First-principles data

compound & symmetry & case & measured & theory & remark & E_f [eV per atom] \\
\hline
C1 Ge2 & Imma & - & - & DFT-LDA & - & 0.59 \\
MnCuInAl & P4mm & - & - & DFT (r2SCAN) & doubtful: it includes the strain energy of another functional's geometry & -0.10 \\
Cu1 Ni1 Se1 Te1 & Pmm2 & - & - & rev-vdW-DF2 & - & -0.11 \\
La7Pd3 & P63mc & - & - & DFT (r2SCAN) & - & -0.54 \\
Ag2 Co1 Sn1 & Fm3̄m & - & - & DFT (PBE) & - & 0.35 \\
Ge1 O2 Zn1 & P3m1 & - & - & DFT (r2SCAN) & doubtful: it includes the strain energy of another functional's geometry & -1.10 \\
HfTiN2 & C2 & - & - & DFT (PBE) & doubtful: it includes the strain energy of another functional's geometry & -1.72 \\
Al2 Si2 Y1 & P3̄m1 & - & - & PET-OMat-S (machine-learned potential) & - & -0.37 \\
TaMoN2 & Imm2 & - & - & SCAN & - & -0.87 \\
Ba1 Ga1 Ni2 Si1 & I4mm & - & - & DFT (PBE) & - & -0.43 \\
Pb5 S5 Se1 Zn1 & P2 & - & - & PET-OMAD-S (machine-learned potential) & - & -0.48 \\
In1 N4 Sc2 Y1 & I4/mmm & - & - & DFT (PBEsol) & doubtful: it includes the strain energy of another functional's geometry & -1.39 \\
SrNi3Tl3 & Pmmn & - & - & DFT (PBE) & - & 0.04 \\
Ga1 In1 Pt4 & P6̄m2 & - & - & MACE-MPA-0 (machine-learned potential) & - & -0.39 \\
F3 Sb1 & Fm3̄m & - & F3 Sb1 (Ama2): formation enthalpy = -916 kJ/mol, or -2.37 eV/atom (298 K) & DFT (PBEsol) & - & -1.97 \\
C4 Ge1 Si3 & Pm & - & - & RPBE & doubtful: it includes the strain energy of another functional's geometry & 0.65 \\
SrPbBiTaO6 & Amm2 & Amm2 order with 0% unlike pairs & - & DFT (PBE) & doubtful: it includes the strain energy of another functional's geometry & -2.05 \\
Ga2 N1 P1 & P3̄m1 & - & - & DFT-LDA & doubtful: it includes the strain energy of another functional's geometry & 0.13 \\
CaMgSn2 & P4/mmm & - & - & DFT (PBE) & - & -0.41 \\
Co1 Nd1 O4 Sr1 & Cmcm & - & - & PBE+U & - & -2.72 \\
Bi1 Cs2 O4 P1 & C2 & - & - & DFT (r2SCAN) & doubtful: it includes the strain energy of another functional's geometry & -1.63 \\
Co2Ni3CuAl6 & Cm & - & - & PET-OMat-S (machine-learned potential) & - & -0.55 \\
In5SbAs4 & I-4m2 & - & - & PET-OMat-S (machine-learned potential) & - & -0.20 \\
Bi2 Fe1 Ni1 O6 & R3 & - & - & PBE+U & - & -1.50 \\